DFT results

## originally adsorbate-free (111) facet of bixbyite In₂O₃ after an uptake of 10.1 HBr per nm², 1.78 nm² cell
r2SCAN+rVV10 results
remark: a rebuilt layer, which a real surface needn't reach; from a provisional projection
mean Br-In ICOHP (added Br bonded to 1 In): -4.78 eV
mean Br-In bond order ICOBI (added Br bonded to 1 In): 0.75